- ScInAlN3 in P3m1, (11-20) surface, 4.7 Å film: GGA-PBEsol mean nearest-neighbour distance 2.084 Å, film thickness t from the outermost nuclear positions 3.429 Å, minimum nearest-neighbour distance 1.945 Å
- Mg2SnBr6 in C2/m, nanosheet, 1 monolayer: PBE+D3(BJ) mean nearest-neighbour distance 2.717 Å, vertical height h between the lowest and highest atoms 3.333 Å, a-axis length 3.925 Å, cell parameter along the b axis 21.09 Å
- CsCl-type potassium chloride(110) surface, 13.2 Å thick film: r²SCAN mean nearest-neighbour distance 3.240 Å, film thickness t from the outermost nuclear positions 10.69 Å, minimum nearest-neighbour distance 3.213 Å
- WMoS3Se in Pm, nanosheet, 2 ML: PBE+D3(BJ) mean nearest-neighbour distance 2.424 Å, vertical height h between the lowest and highest atoms 9.472 Å, avg. interlayer spacing 6.172 Å
- WMoO6 in Amm2, sheet, 2 layers: rev-vdW-DF2 mean nearest-neighbour distance 1.811 Å, vertical height h between the lowest and highest atoms 13.63 Å, avg. interlayer spacing 7.247 Å
- Ti3Mo4 in C2/m, (110) surface, 4.2 Å film: GGA-PBE mean nearest-neighbour distance 2.456 Å, film thickness t from the outermost nuclear positions 2.828 Å, minimum nearest-neighbour distance 2.443 Å
- lithium calcium silicate(100) surface in I-42m, 7.5 Å thick film: GGA-PBEsol mean nearest-neighbour distance 1.785 Å, film thickness t from the outermost nuclear positions 6.886 Å, minimum nearest-neighbour distance 1.625 Å
- strontium lanthanum gallate(100) surface in I4mm, 7.7 Å thick film: GGA-PBEsol mean nearest-neighbour distance 2.109 Å, film thickness t from the outermost nuclear positions 6.233 Å, minimum nearest-neighbour distance 1.924 Å
- ZrTiN2(10-10) surface in R-3m, 4.5 Å thick film: LDA mean nearest-neighbour distance 1.981 Å, film thickness t from the outermost nuclear positions 3.370 Å, minimum nearest-neighbour distance 1.881 Å
- Ti, (111) film, about 14 Å thick, with Mo for the outermost Ti: GGA-PBE mean nearest-neighbour distance 2.846 Å, vertical height h between the lowest and highest atoms 11.67 Å, first-neighbor distance from a substitutional site to the film's host atoms 2.843 Å
- CsCl-type TiZn(110) surface, 8.8 Å thick film: GGA-PBEsol mean nearest-neighbour distance 2.692 Å, film thickness t from the outermost nuclear positions 7.082 Å, minimum nearest-neighbour distance 2.670 Å
- tantalum monocarbide, (11-20) slab, ≈8 Å thick, Ta → V substitution at the outermost Ta sites: GGA-PBEsol mean nearest-neighbour distance 2.078 Å, vertical height h between the lowest and highest atoms 5.494 Å, first-neighbor distance from a substitutional site to the film's host atoms 1.922 Å